According to r²SCAN+rVV10, a (100)-oriented rock-salt cesium hydride surface (CsH termination above CsH) has a filled surface-state position with respect to the VB maximum of 0.10 eV and a mean in-plane tensile surface stress of 0.1 N/m.
At the r²SCAN level, a (001)-oriented ZnHfN2 surface (I4_1/amd, No. 141) (N termination above ZnHf) shows a filled surface-state position with respect to the VB maximum of 0.34 eV, an energy of the lowest unoccupied surface state below the CBM of 0.19 eV and a mean in-plane tensile surface stress of 3.9 N/m.
At the r²SCAN level, a (01-12)-oriented BaZnMo2O8 surface (P-3m1, No. 164) (2 O termination above O) shows a filled surface-state position with respect to the VB maximum of 0.38 eV and a mean in-plane tensile surface stress of 0.6 N/m.
According to r²SCAN, a (001)-oriented Mg2Ta2O7 surface (P-1, No. 2) (a half layer of O termination above O and Mg) has a filled surface-state position with respect to the VB maximum of 0.49 eV and a mean in-plane tensile surface stress of 1.1 N/m.
At the r²SCAN level, a (010)-oriented surface of BiScO3 (bismuth scandate) (C2/m, No. 12) (BiScO3 termination above BiScO3) shows a filled surface-state position with respect to the VB maximum of 0.17 eV and a mean in-plane tensile surface stress of -0.3 N/m.
At the r²SCAN+rVV10 level, the (105) surface of AuInSe2 (I-42m) (ending in Se over Au and In) shows a filled surface-state position with respect to the VB maximum of 0.26 eV and a mean in-plane tensile surface stress of 0.1 N/m.
According to r²SCAN, a (112)-oriented tetragonal lanthanum niobate surface (O termination above 2 O) has a filled surface-state position with respect to the VB maximum of 0.34 eV and a mean in-plane tensile surface stress of 0.8 N/m.
According to r²SCAN+rVV10, a (100)-oriented CaYCuTe3 surface (P2_1/m, No. 11) (CuTe termination above Ca) has a filled surface-state position with respect to the VB maximum of 0.42 eV and a mean in-plane tensile surface stress of -0.2 N/m.
At the r²SCAN+rVV10 level, a (010)-oriented surface of C6H5K2NaO7 (sodium dipotassium citrate) (P-1, No. 2) (K termination above 2 O) shows a filled surface-state position with respect to the VB maximum of 0.10 eV and a mean in-plane tensile surface stress of 0.0 N/m.
At the r²SCAN level, a (010)-oriented Bi3TaO7 surface (C222_1, No. 20) (O (out of 4 O) termination above 2 Bi, 3 O (out of 4 O) and 2 O) shows a filled surface-state position with respect to the VB maximum of 0.18 eV, an energy of the lowest unoccupied surface state below the CBM of 0.43 eV and a mean in-plane tensile surface stress of 0.3 N/m.
According to r²SCAN, the (110) surface of zircon-type ScAsO4 (I41/amd) (ending in 2 O over ScAs) has a filled surface-state position with respect to the VB maximum of 0.29 eV and a mean in-plane tensile surface stress of 2.5 N/m.
At the r²SCAN level, a (11-1)-oriented Sr3CuPtO6 surface (C2/c, No. 15) (Sr termination above Sr and 2 O) shows a filled surface-state position with respect to the VB maximum of 0.11 eV and a mean in-plane tensile surface stress of 1.0 N/m.
According to r²SCAN+rVV10, the (10-1) surface of Na(H3PO4)(HSO4) (P21) (ending in NaHO over O) has a filled surface-state position with respect to the VB maximum of 0.19 eV and a mean in-plane tensile surface stress of -0.1 N/m.
At the r²SCAN level, a (100)-oriented CaLa2O4 surface (Pnma, No. 62) (a half layer of Ca termination above O) shows a filled surface-state position with respect to the VB maximum of 0.12 eV, an energy of the lowest unoccupied surface state below the CBM of 0.40 eV and a mean in-plane tensile surface stress of 0.4 N/m.
According to r²SCAN, a (10-1)-oriented Ca2GaRuO6 surface (P2_1/c, No. 14) (a half layer of O termination above a half layer of O and O) has a filled surface-state position with respect to the VB maximum of 0.76 eV and a mean in-plane tensile surface stress of 1.2 N/m.
According to r²SCAN, a (010)-oriented surface of Pb2ZrTiO6 (PZT 50/50) (Cm, No. 8) (a half layer of O termination above Pb2ZrTiO2) has a filled surface-state position with respect to the VB maximum of 0.41 eV and a mean in-plane tensile surface stress of 2.1 N/m.
At the r²SCAN level, a (101)-oriented HoCuS2 surface (Pnma, No. 62) (S termination above Cu) (remark: 4f levels left out) shows a filled surface-state position with respect to the VB maximum of 0.37 eV, an energy of the lowest unoccupied surface state below the CBM of 0.27 eV and a mean in-plane tensile surface stress of 0.1 N/m.
At the r²SCAN level, the (101) surface of SrMgSbF (P4/nmm) (ending in Sr over MgF) shows a filled surface-state position with respect to the VB maximum of 0.34 eV and a mean in-plane tensile surface stress of 0.1 N/m.
At the r²SCAN level, a (010)-oriented LiScSiO4 surface (Pnma, No. 62) (a half layer of Li termination above O) shows a filled surface-state position with respect to the VB maximum of 0.49 eV and a mean in-plane tensile surface stress of -0.5 N/m.
According to r²SCAN, a (001)-oriented BiMnS2Cl surface (Pnma, No. 62) (Mn termination above S) has a filled surface-state position with respect to the VB maximum of 0.17 eV and a mean in-plane tensile surface stress of -1.7 N/m.
According to r²SCAN, a (110)-oriented Zr2Pd2GaBi surface (I-42d, No. 122) (Zr2Pd2GaBi termination above Zr2Pd2GaBi) has a filled surface-state position with respect to the VB maximum of 0.26 eV, an energy of the lowest unoccupied surface state below the CBM of 0.18 eV and a mean in-plane tensile surface stress of 0.6 N/m.
According to r²SCAN+U, a (110)-oriented FeHfSbO6 surface (P4_2nm, No. 102) (3 O termination above Fe2Hf2Sb2O6) has a filled surface-state position with respect to the VB maximum of 0.68 eV, an energy of the lowest unoccupied surface state below the CBM of 0.24 eV and a mean in-plane tensile surface stress of 0.7 N/m.
At the r²SCAN+rVV10 level, a (010)-oriented KAlH4P4O14 surface (P-1, No. 2) (a half layer of KH2 termination above O) shows a filled surface-state position with respect to the VB maximum of 0.16 eV and a mean in-plane tensile surface stress of 0.0 N/m.
According to r²SCAN, a (001)-oriented calcium ferrite-type magnesium aluminum oxide surface (O termination above O and Mg) has a filled surface-state position with respect to the VB maximum of 0.45 eV, an energy of the lowest unoccupied surface state below the CBM of 0.52 eV and a mean in-plane tensile surface stress of 3.5 N/m.